First-principles data

Compound & Symmetry & Case & Functional & Net magnetic moment [μB/atom] \\
\hline
FeCo$_5$Ga$_2$ & I4/mmm, no. 139 & [100] axis strained uniaxially by +2% & rev-vdW-DF2 & 1.1 \\